Calculated properties

Crystal  Symmetry  System  Functional  Remark  Result
MgZn2O3  C2/m  -0.8% uniaxial strain along [100]  rigid-ion Morse (force field)  -  average volume per atom 9.2 Å³/atom
TaNbW2  P2/m  -  GGA-PBEsol  without LO-TO splitting  maximum zone-center phonon frequency (no LO-TO splitting) 248 cm⁻¹
IrCoAl4  P4/mmm  -  GGA-PBEsol  -  cell parameter a 4.176 Å; c 5.421 Å; mass density 6.309 g/cm³; mean NN distance 2.471 Å
Ga2CS  R3m  +1% uniaxial deformation along [0001]  HSE06@PBE  -  computed E_g^dir 2.026 eV
Eu2FeAlF9  P21  -  PBE+U  -  cell parameter a 5.714 Å; unit cell dimension b 7.488 Å; c 8.637 Å; β (conventional cell) 92.40 °
CdSeO3 (cadmium selenite)  Pnma  -  AM05  -  computed energy gap 0.00 eV
TaNbP2  Imm2  -0.8% (001) biaxial strain  SevenNet-l3i5 (machine-learned potential)  -  energy difference ΔE with respect to the unstrained lattice 2.384 meV/atom; average of the two in-plane principal stresses (tension taken as positive) -2.969 GPa
BiSbTe3  P21/m  -  HSE06 hybrid DFT  doubtful: it includes the strain energy of another functional's geometry  relative energy vs. P2/m ordering -2.696 meV/atom
In3GaTe2Se2  Cm  -1% uniaxial deformation along [100]  PBE+D3(BJ)  -  cell parameter a 17.09 Å; unit cell dimension b 4.105 Å; c 7.124 Å; mass density 5.568 g/cm³; mean NN distance 2.651 Å; minimum first-shell distance around Te 2.691 Å
GeHf2N4  Pm  -  GGA-PBEsol  doubtful  average electron effective mass 0.40 m_0
YPb3  Pm-3m  -  r2SCAN+SOC  -  near-Fermi-level density of states (DOS, window half-width ≈ 0.2 eV) 0.540 states/eV per atom; Voigt–Reuss–Hill shear modulus 12.21 GPa; Young's modulus (Voigt–Reuss–Hill average) 34.09 GPa; C11 62.27 GPa; C12 50.53 GPa; C44 19.86 GPa
Al3Ti2  R-3m  -  GGA-PBE  without LO-TO splitting  maximum zone-center phonon frequency (no LO-TO splitting) 341 cm⁻¹
cubic dicalcium germanide  -  -  GGA-PBEsol  -  bulk elastic modulus 37 GPa
InAl2P3  Cmc21  -1.5% (001) biaxial strain  CHGNet 0.3.0 (machine-learned potential)  -  average volume per atom 22.0 Å³/atom
SnGeP2  I-42d  -  GGA-PBEsol  -  formation energy 0.13 eV per atom
RuO2 (ruthenium dioxide)  -  2D sheet  GGA-PBEsol  -  computed energy gap 0.00 eV